crystal	symmetry	case	functional	remark	result
SnPbMg2Se4	Pmm2, #25	V_Se^0 (site 3 of 4), 32-atom simulation cell, with respect to the elemental phases	HSE06	-	E_form 2.54 eV
InTi3N2	P63/mmc, #194	Ti_i^0, 48-atom simulation cell, with respect to the elemental phases	OFR2	doubtful: it includes the strain energy of another functional's geometry	E_form 5.87 eV
V2MoAu	P4/mmm	(110) surface, 6.6 Å film	r2SCAN	-	D(E) averaged from about 0.2 eV below to about 0.2 eV above EF 1.077 states/eV per atom
Ag2KCs3Sb2	Pm, #6	-	HSE06	-	unit-cell edge length a 6.860 Å; unit-cell parameter b 6.721 Å; lattice constant c 7.481 Å